DFT results

Within TPSS, Sn4C3O (Cmmm, no. 65) (remark: doubtful: it includes the strain energy of another functional's geometry) is found to have a formation energy from the elements of 0.50 eV per atom.